Simulation summary

## diamond-cubic Ge, V_Ge-S_Ge, at the measured lattice, charge -2, C3v symmetry, atom: the defect's S, with 3 Ge as neighbours
RPBE results
single-atom (Einstein) wavenumber (stiffest axis, with all other atoms held, 64-site cell, one k-point): 235 cm-1

## 4H-SiC (P6_3mc, no. 186), Sc_Si-O_C, 4H polytype, charge -1, Cs symmetry, atom: the defect's O, with 2 Si and 1 Sc as neighbours
PBEsol at r²SCAN's lattice results
single-atom (Einstein) wavenumber (stiffest axis, with all other atoms held): 752 cm-1

## zinc-blende GaAs (F-43m), N on As's site next to interstitial H, charge 0, C3v symmetry, atom: the defect's N, with 1 H and 3 Ga as neighbours
DFT-r2SCAN results
single-atom (Einstein) wavenumber (stiffest axis, with all other atoms held): 836 cm-1
single-atom (Einstein) wavenumber (middle axis, with all other atoms held): 475 cm-1
single-atom (Einstein) wavenumber (softest axis, with all other atoms held): 475 cm-1

## wurtzite GaN (P6_3mc, no. 186), Li_i-B_Ga, charge +1, Cs symmetry, atom: the defect's B, with 4 N and 1 Li as neighbours
DFT-r2SCAN results
single-atom (Einstein) wavenumber (stiffest axis, with all other atoms held): 754 cm-1
single-atom (Einstein) wavenumber (middle axis, with all other atoms held): 575 cm-1
single-atom (Einstein) wavenumber (softest axis, with all other atoms held): 504 cm-1